First-principles data

r²SCAN gives CsHf8Ta8C8P4Se8 [P-6m2] a formation energy of -1.1 eV per atom.
r²SCAN gives Ti2Pt3Al2Ge2 [P3m1] a bulk modulus of 155 GPa.
r²SCANh predicts that YV3O6 [C2/m] has a computed least direct gap of 1.85 eV, a density of 4.72 g/cm³ and an energy above competing phases of 62 meV/atom.
the study of doping limits (r²SCAN, against HSE06's band edges) gives ScInO3 [Ibca] a p-type doping limit above the valence-band top of 0.89 eV and a n-type doping limit below the conduction-band bottom of -0.20 eV.
r²SCAN predicts that MoB2O6 [P-1] has a bulk modulus of 31 GPa.
HSE06 gives Mg9Ni6Ga4O21 [Cm] a formation energy of -2.2 eV per atom.
HSE06 with spin-orbit coupling where it matters, at 300 K gives Ga3AsS3 [Pc] (carriers: holes) a density-of-states mass of the holes in HSE06 of 1.42 mₑ.
r²SCAN+rVV10 gives Bi3Zr2Te4 [P-3] a volume of 35 Å³ per atom.
r²SCAN gives Fe6Ni16Si7 [Fm-3m] a formation energy of -0.4 eV per atom.
HSE06 predicts that Be24C9N4 [I4/m] has a computed band gap of 2.5 eV.
r²SCANh gives Bi4Ge5O14(CO4) [Pm] a volume of 14 Å³ per atom.
r²SCAN+rVV10 predicts that a (321) slab of La4Te3 [I-43d] has a surface energy of 1.0 J/m².
r²SCAN predicts that a (010) slab of edgarbaileyite (Hg6Si2O7) has a surface energy of 0.4 J/m².
r²SCAN+rVV10 predicts that Na4TeO5 [P-1] has a bulk modulus of 70 GPa.
r²SCAN gives magnesium hafnate (MgHfO3) [Pnma] a shear modulus of 100 GPa and a Young's modulus of 253 GPa.
As measured, WO3 (P21/c) has a density of 7.16 g/cm³ (crystalline, approximate). r²SCAN+U gives tungsten trioxide (WO3) [R3] a density of 5.68 g/cm³ and an energy above competing phases of 29 meV/atom.